DFT results

We ran r2SCAN+rVV10 on the etch step (*N)2(*NH)Si(CH3) + H2O(g) → (*N)2(*NH)Si(OH) + CH4(g) (H2O replacing CH3) on β-Si3N4(0001) slab capped with 6.0 NH2/nm² and 6.0 NH/nm² (1.50 nm² cell) and found that its ZPE(adsorbed reactant state) − ZPE(separated reactants) is 0.1 eV and its ΔE_ZPE (separated reactants → separated products) is 0.04 eV.
We ran r2SCAN+rVV10 on the reaction CH4(g) + H* → CH3* + H2(g) (exchange with a surface group; the two bonds swap partners) at a surface C atom on hydrogen-terminated 4H-SiC(000-1) surface (0.98 nm² cell) and found that its vibrational zero-point contribution to the adsorption energy ΔE_ads in the pre-reaction complex is 0.01 eV and its ZPE contribution to ΔE_rxn (separated products relative to separated reactants) is -0.18 eV.
We ran r2SCAN+rVV10 on the reaction GaCl3(g) + H* → GaCl2* + HCl(g) (exchange with a surface group; the molecule's Cl atom bonds to the surface group's H atom, and the rest of the molecule stays on the surface) at a surface P atom on H-covered InP(001)-2×2 (one H on each dimer, 1.39 nm² cell) and found that its change in the pre-reaction adsorption energy on including ZPE is 0.01 eV and its ZPE(separated products) − ZPE(separated reactants) is -0.06 eV.
When the reaction GaCl3(g) → GaCl2* + Cl* (dissociative adsorption; GaCl2 goes to the N atom and Cl to the Al atom) at two top atoms that face each other across a trough (bare Al and bare N) on clean (10-10)-oriented AlN surface (1.23 nm² cell) is calculated with r2SCAN+rVV10, the change in the pre-reaction adsorption energy on including ZPE is 0.02 eV.